Calculations on SrTlO₆I in P312 with optB88-vdW yield an electron effective mass of 0.40 m₀. With r2SCAN, we obtain for Pb₄SSeTe₂ in I4/mmm an electron effective mass of 0.19 m₀. Calculations on BeCaO2 in I-42d with PBEsol (remark: doubtful) yield an electron effective mass of 2.88 m₀. Calculations on AlB₃N₄ in Imm2 with GFN1-xTB (tight binding) (remark: doubtful: it relaxed to a cell whose proportions differ from the given one's by over 8%) yield an electron effective mass of 1.22 m₀. With LDA, we obtain for tetragonal calcium titanate perovskite (+2.4% uniaxial strain along [100]) (remark: doubtful) an electron effective mass of 0.85 m₀. With MGGAC, we obtain for LaScOSe₂ in P4/nmm an electron effective mass of 0.49 m₀. With r2SCAN, we obtain for Sr₄CaTe₅ in R3̄m an electron effective mass of 0.36 m₀. With r2SCAN+D3(BJ), we obtain for AsFBr₂ in Cm (on the lattice of AsFCl2) (remark: doubtful: it relaxed to a cell whose proportions differ from the given one's by over 8%) an electron effective mass of 0.88 m₀. Calculations on 2H-copper gallium oxide (+1% uniaxial strain along [0001]) with PBEsol yield an electron effective mass of 0.45 m₀. Calculations on BaLaBiZrO₆ in R3 with PBEsol yield an electron effective mass of 1.01 m₀. Calculations on K2CaH4 in I4/mmm with LDA yield an electron effective mass of 0.93 m₀. Calculations on Mg₃CdZn₃O₇ in R3m (+1.2% biaxial strain in the (0001) plane) with r2SCAN yield an electron effective mass of 0.29 m₀.